First-principles data

formula & space group & theory & formation energy [eV/atom] \\
\hline
Ag2Cs2Se4U & C2/m, #12 & r²SCAN+rVV10 & -1.2 \\
Cs$_{3}$As$_{2}$Br$_{9}$ & #164 & r²SCAN+rVV10 & -1.2 \\
CsRe$_{3}$S$_{4}$Br$_{2}$ & #14 & r²SCAN+rVV10 & -1.0 \\
NiAuAl & I4mm & r2SCAN meta-GGA & -0.4 \\
AgAu2 & Immm & r2SCAN meta-GGA & -0.1 \\
CaMg4Cu2 & P42/mnm & r2SCAN meta-GGA & -0.1 \\
BaSr$_{2}$CdO$_{4}$ (barium strontium cadmium oxide) & #63 & r2SCAN meta-GGA & -2.5 \\
K$_{2}$LiGaAs$_{2}$ (potassium lithium gallium arsenide) & #64 & r2SCAN meta-GGA & -0.7 \\
TaSbS4 & P2/m & r²SCAN+rVV10 & -0.7 \\
Ti$_{2}$SiSb$_{3}$ & #115 & r2SCAN meta-GGA & -0.4 \\
FrLiCdS$_{2}$ (francium lithium cadmium sulfide) & #119 & r²SCAN+rVV10 & -1.3 \\
NaCu$_{6}$InO$_{8}$ (sodium copper indium oxide) & #200 & r2SCAN meta-GGA & -1.0 \\
Pd$_{8}$In$_{2}$Ge (palladium indium germanide) & #71 & r2SCAN meta-GGA & -0.5 \\
Mg5CuIn4 & P4/mmm & r2SCAN meta-GGA & -0.1 \\
Li8LuO6 & R-3 & r2SCAN meta-GGA & -2.2 \\
Nb4S9Br8 & I4mm & r²SCAN+rVV10 & -0.9 \\